DFT results

At the hybrid DFT (HSE06) level, S4TeZn5 (I-4m2, No. 119) shows a calculated minimum direct band gap of 2.25 eV and a calculated band gap in the presence of spin-orbit coupling of 2.01 eV.
At the hybrid DFT (HSE06) level, defect chalcopyrite cadmium thiogallate (I-4, No. 82) shows a calculated minimum direct band gap of 3.37 eV and a calculated band gap in the presence of spin-orbit coupling of 3.33 eV. Experiment gives CdGa2S4 (I-4) a smallest direct gap of 3.25 eV (thiogallate, 300 K, forbidden transition, optical) and a band gap of 3.44 eV (298 K, direct; nature of gap disputed, absorption).
At the r2SCAN+rVV10 level, SrAlSiN3 (Pmn21) shows a calculated minimum direct band gap of 3.75 eV.
According to hybrid DFT (HSE06), CuHg2InSe4 (Cm) has a calculated minimum direct band gap of 0.21 eV and a calculated band gap in the presence of spin-orbit coupling of 0.16 eV.
At the hybrid DFT (HSE06) level, AlO (Pnnm) shows a calculated minimum direct band gap of 3.15 eV.
At the HSE06+D3 level, AgAs2In3Te2 (C2, No. 5) shows a calculated minimum direct band gap of 0.66 eV, a calculated band gap in the presence of spin-orbit coupling of 0.53 eV, a D_calc of 5.98 g/cm^3 and an energy relative to competing phases of 45 meV per atom.
According to hybrid DFT (HSE06), lanthanum oxysulfate (La2O2(SO4)) (C2/c, No. 15) has a calculated minimum direct band gap of 7.01 eV, a calculated band gap in the presence of spin-orbit coupling of 6.88 eV, a D_calc of 5.44 g/cm^3 and an energy relative to competing phases of -100 meV per atom. Experimentally, it has a band gap of 5.3 eV (monoclinic) and a density of 5.56 g/cm³ (directly measured density, not X-ray).
According to hybrid DFT (HSE06), O3SnZr (Amm2, No. 38) has a calculated minimum direct band gap of 3.41 eV.